Formula & Symmetry & System & Theory & Remark & Residual resistivity in the dilute limit (averaged over directions) [μΩ cm per at.%] & Residual resistivity in the dilute limit (along a) [μΩ cm per at.%] & Residual resistivity in the dilute limit (along b) [μΩ cm per at.%] & Residual resistivity in the dilute limit (along c) [μΩ cm per at.%] \\
\hline
intermetallic CuAl & C2/m & Al_{Cu}, Cu 2a site, β = 125° & r²SCAN + defect scattering theory & not checked against measurements & 3.00 & 3.42 & 2.35 & 2.73 \\